DFT results

Q: What does optB88-vdW//rev-vdW-DF2 give for CHOH adsorbed on Rh(211) precovered with 5.6 Cl per nm² (1.07 nm² cell) (remark: the same calculation in rev-vdW-DF2 missed its lab check on clean surfaces)?
A: The reaction energy to form it from the gases CH$_4$, H$_2$O and H$_2$ is 1.18 eV.

Q: What does RPBE//rev-vdW-DF2 give for surface-bound PH on aluminum-terminated Ni$_2$Al$_3$(10$\bar{1}$1) (remark: the same calculation in rev-vdW-DF2 missed its lab check)?
A: The E$_f$ (vs. PH$_3$(g), H$_2$(g)) is -1.19 eV.

Q: What does RPBE//rev-vdW-DF2 give for HCOO on Ir(111) with 7.8 preadsorbed CO per nm² (A = 1.03 nm²) (remark: the same calculation in rev-vdW-DF2 missed its lab check on clean surfaces)?
A: The reaction energy to form it from the gases H$_2$O, CH$_4$ and H$_2$ is 2.71 eV and the E$_{ads}$ − E$_{ads}$(clean surface), positive if weaker is 0.68 eV.

Q: What does r²SCAN give for V_Si near the SiO$_2$/4H-SiC(1$\bar{1}$00) interface (1.0 Å into the 4H-SiC from interface 1, at a site bonded to 3 C + 1 O, Fermi level at the VBM of 4H-SiC, against Si) (remark: one site in one model; includes a wider rearrangement of the stack; its rebonding leaves an atom further out short of a bond; not converged with the cell's size; not checked against measurements)?
A: The defect formation energy in charge state -2 is 10.71 eV and the defect formation energy in charge state -3 is 13.92 eV.

Task: estimate the r²SCAN+rVV10//rev-vdW-DF2 result for SiHI$_2$* on Si-terminated tetragonal MoSi$_2$(112) with I* preadsorbed at 5.6 nm⁻² (A = 1.24 nm²) (remark: the same calculation in rev-vdW-DF2 missed its lab check on clean surfaces; the surface itself rearranges; the layer rearranges into a higher form than its reference, and a lower one may exist; the search may have missed a lower arrangement of the layer).
Answer: reaction energy to form it from the gases HI, SiH$_4$ and H$_2$ -1.56 eV

Task: estimate the optB88-vdW//rev-vdW-DF2 result for Al(CH3)2 adsorbed on Al-terminated RuAl(100) precovered with 1.9 chd per nm² (1.61 nm² cell, chd: 1,3-cyclohexadiene) (remark: the same calculation in rev-vdW-DF2 missed its lab check on clean surfaces; the program warned about an electronic state).
Answer: E$_{form}$ (ref. Al(s), CH$_4$(g), H$_2$(g)) 0.43 eV

Q: What does RPBE//rev-vdW-DF2 give for AlHCl adsorbed on Al/Cu-terminated η2-CuAl (001) (b < c < a axis convention) (remark: the same calculation in rev-vdW-DF2 missed its lab check)?
A: The energy of formation from Al(s) and HCl(g) is -1.57 eV.

Q: What does r²SCAN+rVV10//rev-vdW-DF2 give for adsorbed N(CH$_3$)$_2$ on RhAl(110) (mixed Al/Rh termination, P precoverage 5.9 nm⁻²) (A = 1.01 nm²) (remark: the same calculation in rev-vdW-DF2 missed its lab check on clean surfaces; the surface itself rearranges)?
A: The reaction energy to form it from the gases CH$_4$, NH$_3$ and H$_2$ is 1.42 eV and the E$_{ads}$ − E$_{ads}$(clean surface), positive if weaker is -0.06 eV.